Calculations on TaBeB [P-6m2] with DFT-r2SCAN yield a net magnetic moment μ of 0.0 μB/atom.
Calculations on Mg3B2C4N4 [C2/m] with r²SCAN+rVV10 yield a net magnetic moment μ of 0.0 μB/atom.
Calculations on Ac3BeAlS7 [P63] with DFT-r2SCAN yield a net magnetic moment μ of 0.0 μB/atom.
Calculations on B2O3 [Fdd2] with DFT-r2SCAN yield a net magnetic moment μ of 0.0 μB/atom.
Calculations on Bi2Po3 [P-3m1] with r²SCAN+D4 yield a net magnetic moment μ of 0.0 μB/atom.
Calculations on Cs3NaO2 [R-3m] with r²SCAN+rVV10 yield a net magnetic moment μ of 0.0 μB/atom.
With DFT-r2SCAN, we obtain for Na3CoC3O3 [P-62m] a net magnetic moment μ of 0.0 μB/atom.
Calculations on Ti2TcRh [Fm-3m] with DFT-PBEsol yield a net magnetic moment μ of 0.0 μB/atom.
Calculations on Sr2Sb [I4/mmm] with DFT-r2SCAN yield a net magnetic moment μ of 0.0 μB/atom.
With r²SCAN+rVV10, we obtain for BaTe3 [P-421m] a net magnetic moment μ of 0.0 μB/atom.
Calculations on RbNbO3 [P4mm] with DFT-r2SCAN yield a net magnetic moment μ of 0.0 μB/atom.
With r²SCAN+rVV10, we obtain for RbAsF6 [R-3] a net magnetic moment μ of 0.0 μB/atom.